DFT results

tetradymite-type Sb2SeTe2 in R-3m, neutral Se-on-Sb antisite, under +2% of biaxial strain in the (0001) plane, 35-atom cell, from the pure elements / PET-OMAD-S+D3(BJ) (machine-learned potential) / E_f 0.94 eV
beta′-ZnAu, V_Zn× defect, Au-rich environment, 32 atoms per supercell / SevenNet-0 (machine-learned potential) / E_f -0.09 eV
LuH₂ in I4/mmm, V_H× defect, (001) biaxial strain ε = -2%, 24-atom cell, H-rich limit / optB88-vdW (remark: doubtful: it includes the strain energy of another functional's geometry) / E_f 1.46 eV
ordered Hf₀.₇₅Ti₀.₂₅O₂ in I-42m, V_Hf× defect (4-fold site), 24 atoms per supercell, pure elements as reference / GGA-PBEsol (remark: doubtful) / E_f 17.09 eV
CoNiSi₄ in C2/m, Si_Co× defect, 36 atoms per supercell, pure elements as reference / GGA-PBE / E_f 3.38 eV
LiSr₃SbO₆ in R-3c, Li_Sr× defect, 44 atoms per supercell, pure elements as reference / PET-OMat-S (machine-learned potential) / E_f 3.31 eV
ordered Hg₀.₅Zn₀.₅S₀.₅Se₀.₅ in P3m1, V_Hg× defect (next to 3 S and 1 Se), 32 atoms per supercell, pure elements as reference / r²SCAN+rVV10 (remark: doubtful) / E_f 1.82 eV
NiSi₂ in Fm-3m, V_Ni× defect, Ni-rich environment, 24 atoms per supercell / MACE-MPA-0 (machine-learned potential) / E_f 2.31 eV
NbTi3Si4 in Pmmm, neutral Si vacancy (site 2 of 2), 32-atom cell, from the pure elements / PET-OMAD-S (machine-learned potential) / E_f 2.00 eV
ScTaB₄ in Pmmm, V_B× defect (site 2 of 2), 24 atoms per supercell, pure elements as reference / PET-OMAD-S (machine-learned potential) / E_f 2.59 eV
ordered Hf₀.₅Zr₀.₂₅Ti₀.₂₅Si in Pm, V_Si× defect (site 1 of 4), 32 atoms per supercell, pure elements as reference / r²SCAN (remark: doubtful: it includes the strain energy of another functional's geometry) / E_f 2.74 eV
Y₂ScAlO₆ in R3, V_O× defect (next to 1 Al, 1 Sc and 2 Y), 40 atoms per supercell, pure elements as reference / r²SCAN / E_f 7.04 eV
Li₃PS₂Se₂ in Fmm2, Se_S× defect, 32 atoms per supercell, pure elements as reference / RPBE (remark: doubtful: it includes the strain energy of another functional's geometry) / E_f 0.39 eV
GaAlO₃ in R3c, Ga_Al× defect, 40 atoms per supercell, pure elements as reference / LDA (remark: doubtful: it includes the strain energy of another functional's geometry) / E_f 3.21 eV
GeSiO4 in Cmmm, neutral Si-on-Ge antisite, 24-atom cell, from the pure elements / PET-OMat-S (machine-learned potential) / E_f -2.91 eV
MgSn₃O₄ in I4mm, Sn_Mg× defect, 32 atoms per supercell, pure elements as reference / r²SCAN+D3(BJ) / E_f 2.18 eV
Ge2Si in Pm, neutral Si vacancy (site 1 of 4), 24-atom cell, Si-rich / SevenNet-l3i5 (machine-learned potential) / E_f 1.39 eV
Cd₅HgS₆ in P3m1, Hg_Cd× defect (site 3 of 5), 36 atoms per supercell, pure elements as reference / r²SCAN / E_f 1.22 eV
ordered Sn₀.₅Ge₂Si₀.₅N₄ in C2/m, V_N× defect (next to 3 Ge and 1 Si), 28 atoms per supercell, pure elements as reference / GGA-PBEsol / E_f 2.74 eV
Li7Mg in P-6m2, neutral H interstitial, 48-atom cell, Mg-rich / GGA-PBEsol / E_f -0.51 eV
CaBe₂Ge₂ in P4/nmm, V_Ge× defect (4-fold site), 30 atoms per supercell, pure elements as reference / revTPSS (remark: doubtful: it includes the strain energy of another functional's geometry) / E_f 1.25 eV
BiSeI in Pnma, neutral I vacancy, 24-atom cell, from the pure elements / LDA (remark: doubtful: it includes the strain energy of another functional's geometry) / E_f 2.53 eV
Cu₂Zn in I4/mmm, Oᵢ× defect, 27 atoms per supercell, pure elements as reference / PBE+D3 (remark: doubtful: it includes the strain energy of another functional's geometry) / E_f 0.37 eV
ordered TaWSe₂.₅Te₁.₅ in P3m1, Hᵢ× defect, 36 atoms per supercell, pure elements as reference / optB88-vdW (remark: doubtful: it includes the strain energy of another functional's geometry) / E_f -0.87 eV